{"compound": "ordered W0.5Mo0.5B2", "space_group": "R3m", "method": "r2SCAN", "E_f [eV/atom]": -0.4}
{"compound": "ZnSnF4", "space_group": "Pnna", "method": "r2SCAN", "crystallographic density D_x [g/cm³]": 5.21, "energy relative to competing phases [meV/atom]": 27, "energy of cohesion [eV/atom]": 3.85}